Computed values

Calculations on ZrN in P63/mmc with PBEsol (remark: doubtful) yield a mean magnitude of the group velocity on the Fermi surface of 4.800 10⁵ m/s.
Calculations on N2 Ru1 Zr1 in #187 (cell parameters taken from ZrTiN₂) with TPSS (remark: doubtful) yield a mean magnitude of the group velocity on the Fermi surface of 2.576 10⁵ m/s.
With LDA, we obtain for AuIn3 in Immm (on the lattice of CuIn3) (remark: doubtful) a mean magnitude of the group velocity on the Fermi surface of 11.27 10⁵ m/s.
Calculations on NiAs-type molybdenum mononitride with optB86b-vdW yield a mean magnitude of the group velocity on the Fermi surface of 7.018 10⁵ m/s.
Calculations on GePbCSn in P3m1 (+3% biaxial strain in the (0001) plane) with RPBE (remark: doubtful) yield a mean magnitude of the group velocity on the Fermi surface of 3.065 10⁵ m/s.
Calculations on dhcp metallic silver (initialized in the P63/mmc phase) with WC (remark: doubtful) yield a mean magnitude of the group velocity on the Fermi surface of 13.62 10⁵ m/s.
With PBE, we obtain for Bi1 Cd2 in #191 (cell parameters taken from In₂Bi) a mean magnitude of the group velocity on the Fermi surface of 8.321 10⁵ m/s.
With PBEsol, we obtain for Au1 Hf1 in #221 a mean magnitude of the group velocity on the Fermi surface of 3.767 10⁵ m/s.